Computed values

Task: estimate the r2SCAN on HSE06 geometries result for Pd substituting for Si in 4H-SiC (4H polytype, charge -2, spin 1, on the hexagonal site of Si, about C3v symmetry, nucleus: C with 4 Si at 1.87 to 1.91 Å, 4.8 Å from the atom with the most spin, mean of 3 alike) (remark: the ground state is unsure; in a test radical the isotropic part was over 25% off the all-electron value).
Answer: isotropic ¹³C hyperfine coupling a 2.83 MHz and axial ¹³C hyperfine coupling b (A∥ = a + 2b) 0.61 MHz

Q: What does RPBE on r2SCAN geometries give for the recoil ejection of S from the surface of clean Mo(110) + 4.8 S/nm² (kick along the outward normal to the S atom, which has 3 S-Mo bonds to the surface and is outermost, 0.84 nm² cell at 0 K) (remark: the same calculation in r2SCAN missed its lab check on differences between elements' cohesive energies)?
A: The frozen-atom removal energy (to take neutral S far away with every atom frozen) is 5.32 eV.

Task: estimate the r2SCAN+rVV10 result for a surface O atom (bonded to H and Zr; 0.4 Å above the adsorbate-free surface's top heavy atom) beside intact adsorbed SiMe3(OMe) on hydroxyl-covered monoclinic ZrO2(-111) with a bridging OH density of 4.5 × 10¹⁴ cm⁻² (coverage 0.75 per nm²) (remark: a bond of the surface opens).
Answer: bond length O-H 0.96 Å and bond length O-Zr 2.04 Å

Task: estimate the DFT (r2SCAN) result for Mo diffusing by the vacancy mechanism in titanium silicide (TiSi2) (space group Cmcm) (on Ti's site, paired with a vacancy of Ti, axes a < c < b).
Answer: Bader charge of Mo (in the lowest state) 0.33 e, magnetic moment of Mo (in the lowest state) 0 μB, relaxation volume (in the lowest state) -7.3 Å³ and shortest Mo-Si distance (in the lowest state) 2.57 Å

Task: estimate the RPBE//r2SCAN+rVV10 result for the reaction H2O(g) + CH3* → OH* + CH4(g) (exchange with a surface group; the molecule's H atom bonds to the surface group's C atom, and the rest of the molecule stays on the surface) at a surface In atom on InN(0001) surface with spectator H adatoms away from the reaction site (H on three top atoms in four, a neighbouring In bears H, 1.30 nm² cell) (remark: not checked against measurements).
Answer: activation barrier (from the adsorbed state) 0.80 eV, transition-state energy (relative to the separated reactants) 0.31 eV and reverse barrier (from the adsorbed products) 0.69 eV

Q: What does r2SCAN+rVV10 give for the reaction Y-O-H* + AlMe3 → Y-O-AlMe2* + CH4 (next cycle's ligand exchange; following O-H* + YCp3 → O-Y(C5H5)2* + CpH and then O-Y(C5H5)2* + H2O → O-Y(C5H5)(OH)* + CpH and then O-Y(C5H5)(OH)* + H2O → O-Y(OH)2* + CpH; the grafted Y is bonded to three O and one OH of the surface) on low-cristobalite SiO2(101) carrying 4.9 single (Q³) SiOH groups per 100 Å² (1.63 nm² cell) (remark: a surface group had already gained or lost an atom, unlike in the equation; the starting fragment isn't quite the equation's)?
A: The highest occupied level of the slab (after the step, with any gaseous product gone, relative to vacuum) is -5.73 eV, the lowest unoccupied level of the slab (after the step, with any gaseous product gone, relative to vacuum) is -1.55 eV and the change in the cell's outward dipole (after the step, with any gaseous product gone, from the surface before the step) is -0.20 e Å.

Q: What does r2SCAN+rVV10 give for the band of the antisymmetric B-H stretch of BH2 bonded to two Ge (one mode per cell) at the reacting site after the step BH3(g) → BH2* + H* (at the two atoms of one dimer (bare Ge and bare Ge)) on clean 2×1-reconstructed Ge(001) surface (2.6 nm² cell) (remark: not checked against measurements; other bonds also changed, which the equation doesn't show; the product may have lower forms)?
A: The infrared intensity (per cell, field normal to the surface) is 0.0 km/mol.

Q: What does r2SCAN on HSE06 geometries give for Ti substituting for Ga in monoclinic Ga2O3 (charge 0, spin 1/2, on the Ga site with 6 O at a mean 2.00 Å, about Cs symmetry, nucleus: Ga with 4 O at 1.83 to 1.86 Å, 3.45 Å from the atom with the most spin, mean of 2 alike)?
A: The quadrupole coupling eQVzz/h of ⁶⁹Ga is 14.4 MHz and the net spin on the atom (in its Voronoi cell) is 0.000 electrons.

Task: estimate the ωB97M-V/SMD//B3LYP-D4 result for the second intermediate in the aqueous cleavage of the Ge-Ge bond of Ge(GeH3)(OH)2-GeH3 (a cluster model of germanium) by HF (6 further explicit waters, etchant at 1 mol/L, associative path; at this point: with the bond broken and a new group on the center).
Answer: intrinsic atomic orbital charge on the central Ge 1.38 e, intrinsic atomic orbital charge on the leaving Ge -0.37 e and Ge-F Wiberg bond order (new bond) 0.60

Task: estimate the rev-vdW-DF2 result for SiClCH3(ads) → CH3(ads) + SiCl(ads) on mixed-terminated (Co/Si) CoSi2(110) (remark: this method missed its lab check).
Answer: activation barrier from the adsorbed reactant 0.93 eV

Task: estimate the r2SCAN with semicore states result for an O atom (bonded to 2 Ga and 1 Zn at 1.82 to 1.93 Å) in amorphous oxide of Ga and Zn in the atomic ratio 2:1 (defect-free, quenched sample 5) (remark: such values missed their lab check; a learned potential made the glass).
Answer: quadrupole coupling C_Q of ¹⁷O 5.23 MHz

Q: What does r2SCAN ΔSCF on r2SCAN+rVV10 geometries give for a C atom (bonded to 3 H and C; C-C 1.53 Å) of intact adsorbed ZnEt2 on fluorinated monoclinic HfO2(001), with 7.6 bridging F per nm² (coverage 0.95 per nm²) (remark: its lab check passed, but had no case like this; one of several forms of this termination; the surface is metastable, as it has a lower form)?
A: The core-level C 1s binding energy (from the vacuum level of the adsorbate-free surface, calibrated to one measured line) is 290.09 eV.

Task: estimate the r2SCAN+rVV10//rev-vdW-DF2 result for the reaction Rh(cod)(Cp)* → Rh(Cp)* + cod* on Rh(211) precovered with 7.3 CO per nm² (1.78 nm² cell, cod: 1,5-cyclooctadiene) (remark: the same calculation in rev-vdW-DF2 missed its lab check on clean surfaces' barriers; the barrier may be far too high, as the path may not begin at the reactant's lowest pose; DFT didn't follow the whole path; the slab's lower magnetic state isn't used).
Answer: energy of the transition state relative to the gas-phase reactant -1.64 eV

Q: What does hybrid DFT (HSE06) give for a threefold-coordinated Ge with two Si and one Ge neighbours and an unpaired dangling bond, near SiO2 on relaxed Si0.5Ge0.5(001) (0.5 Å into the Si0.5Ge0.5 from interface 2, total charge 0, reaction: Ge• + H2 → Ge-H + H) (remark: one path at one site in one model; this method missed its lab check)?
A: The reaction energy from separated reactants to separated products is 1.24 eV.

Task: estimate the DFT (r2SCAN) result for a N interstitial next to B substituting for Al in aluminum nitride (AlN) (charge +2, Cs symmetry, local vibrational mode: the 2nd highest of 5).
Answer: isotope shift of the harmonic wavenumber (¹⁰B in place of ¹¹B at the defect's B) 35.7 cm-1

Task: estimate the DFT (r2SCAN) result for Sn substituting for In next to Be substituting for In in indium phosphide (InP) (charge 0, Cs symmetry, atom: the defect's Be, with 4 P as neighbours).
Answer: on-site force constant (stiffest axis, with all other atoms held) 6.08 eV/Å², on-site force constant (middle axis, with all other atoms held) 5.79 eV/Å² and on-site force constant (softest axis, with all other atoms held) 4.74 eV/Å²